DFT results

formula; space group; system; method; remark; result
Sc3Te2S2; P-1; Br substituting for S, 1 in 10; r²SCAN; -; DOS within ~0.4 eV of E_F 0.376 states/eV per atom
La3InO3; C2/m; neutral C interstitial, 28-atom cell; vdW-DF; doubtful; DOS within ~0.4 eV of E_F 0.285 states/eV per atom
YSc2Te4; C2/m; (001) surface, 19.2 Å film; HSE03; doubtful: it includes the strain energy of another functional's geometry; surface energy γ 0.90 J/m²
rhombohedral Al4Ge2RhY; R-3m; neutral antisite Al on the Ge sublattice (Al_{Ge}), 32-atom simulation cell; r2SCAN+SOC; -; DOS within ~0.4 eV of E_F 0.271 states/eV per atom
monoclinic Br5Na3Rb2 (010) surface; C2/m; 4.5 Å slab; BEEF-vdW; -; calculated E_gap 3.82 eV
Pd5Au; C2/m; neutral C interstitial, 36-atom cell; HISS; -; DOS within ~0.4 eV of E_F 0.844 states/eV per atom
orthorhombic Cd3S2Te3Zn2 (100) surface; Imm2; 4.3 Å slab; HSE; -; ionisation energy 5.56 eV
rhombohedral AgGaZn2; R3m; -; DFT-LDA; doubtful: it includes the strain energy of another functional's geometry; enthalpy of formation 0.01 eV atom⁻¹
Co2FeAl; Fm-3m; Sb substituting for Co, 1 in 16; OFR2; -; "DOS within ~0.4 eV of E_F 0.402 states/eV per atom; spin polarization ratio near the Fermi energy -13.14 %; total spin moment m_s of the cell 41.85 μ_B; largest single-site spin moment (m_max) 2.857 μ_B"
tetragonal Mn5NiS8; I-4m2; Cu-for-Mn substitution (Cu_{Mn}) (4-fold site), 1 out of 10; optPBE-vdW; -; "DOS within ~0.4 eV of E_F 0.521 states/eV per atom; spin polarization ratio near the Fermi energy -36.19 %; total spin moment m_s of the cell 15.59 μ_B; largest single-site spin moment (m_max) 3.222 μ_B"
UNi4Sn; F-43m; neutral Ni vacancy, 24-atom cell; GGA-PBEsol; -; "DOS within ~0.4 eV of E_F 1.481 states/eV per atom; spin polarization ratio near the Fermi energy 39.38 %; largest single-site spin moment (m_max) 0.948 μ_B"
tetragonal AgSn4 (101) surface; P4/nbm; 8.8 Å slab; HSE; -; calculated E_gap 0.00 eV
tetragonal IrRh3 (100) surface; I4/mmm; 3.8 Å slab; PET-MAD-S 1.6 (machine-learned potential); -; surface energy γ 2.70 J/m²
NiCuSn2; P-3m1; -; r2SCAN+rVV10; -; enthalpy of formation -0.14 eV atom⁻¹
tetragonal Al3Fe2Mn; P4/mmm; -; N12; -; "DOS within ~0.2 eV of E_F 1.001 states/eV per atom; spin polarization ratio near the Fermi energy -61.97 %; largest single-site spin moment (m_max) 2.032 μ_B"
cubic FeRu2Ta (110) surface; Fm-3m; 6.5 Å slab; GGA-PBEsol; -; surface energy γ 2.77 J/m²